Computed values

HSE06 on r2SCAN geometries gives an O atom (bonded to 2 In and 1 Ga; 2.79 Å from the defect) at an O vacancy (charge 0; the missing O was bonded to 3 In and 1 Ga; nearest metals In at 2.0 Å, Ga at 2.0 Å, In at 2.2 Å, In at 2.5 Å and Zn at 3.5 Å) in low-density amorphous InGaZnO<sub>4</sub> (4.75 g/cm³) (remark: such values missed their lab check; a learned potential made the glass; the sign means little, as η is near 1) a ¹⁷O C_Q of 3.72 MHz.